Calculated properties

ordered Mg₀.₅Zn₀.₅O (space group R3̄m, no. 166), Cl replacing O, 1 in 14 by PBE+D3 (remark: doubtful: it includes the strain energy of another functional's geometry) → ΔE_sub 4.89 eV
ordered Sn₀.₂Si₀.₃Ge₀.₅ (space group Cm, no. 8), As replacing Ge (site 2 of 5), 1 in 15 by DFT-PBEsol (remark: doubtful) → ΔE_sub 0.42 eV
titanium(IV) oxide (space group Pnma, no. 62), Pd replacing Ti, 1 in 8 by WC (remark: doubtful: it includes the strain energy of another functional's geometry) → ΔE_sub 10.18 eV
RuIr3O8 (space group Cmmm), Sb substituting for Ir (site 2 of 2), 1 in 6 by DFT-PBE (remark: doubtful) → ΔE_sub -1.32 eV
Nb₂W₂CN₃ (space group Pm, no. 6), Mo replacing W (next to 2 C and 4 N), 1 in 6 by DFT-PBE (remark: doubtful: it includes the strain energy of another functional's geometry) → ΔE_sub -0.22 eV
CoNiCu₄ (space group R3̄m, no. 166), Pt replacing Ni, 1 in 4 by SevenNet-0 (machine-learned potential) (remark: doubtful: it relaxed to a cell whose proportions differ from the given one's by over 8%) → ΔE_sub -0.52 eV
GaAlO₃ (space group R32, no. 155), Ge replacing Ga, 1 in 8 by PET-OMat-S (machine-learned potential) → ΔE_sub 1.93 eV
LiFeP (space group P4/nmm, no. 129), Cl replacing P, 1 in 8 by DFT-PBEsol → ΔE_sub 1.54 eV
boron nitride (space group P6̄m2, no. 187), S replacing N (site 1 of 2), 1 in 18 by SevenNet-l3i5 (machine-learned potential) (remark: doubtful: it includes the strain energy of another functional's geometry) → ΔE_sub 4.42 eV
ThSiS (space group I4/mmm), Ge substituting for Si, 1 in 10 by DFT-r2SCAN → ΔE_sub -0.26 eV
SrCa3Mg8 (space group P3m1), Na substituting for Ca (next to 1 Ca, 12 Mg and 3 Sr), 1 in 9 by LAK (remark: doubtful: it includes the strain energy of another functional's geometry) → ΔE_sub 0.59 eV
15R-SiC (space group R3m), N substituting for C (site 2 of 5), 1 in 20 by MACE-MPA-0 (machine-learned potential) → ΔE_sub -1.04 eV